the mullite-type Bi₂Al₄O₉(010)/rhombohedral Bi₂Te₂S(0001) heterojunction was studied in r2SCAN+rVV10 with HSE06 band edges, where its valence offset (film less substrate) equals -1.00 eV.
Within r2SCAN+rVV10, an orthorhombic PtSi(101)/tetragonal AlGaAs₂(112) [zincblende (110)] junction is found to have a shortest distance across of 2.39 Å and an interface dipole of 0.22 eV.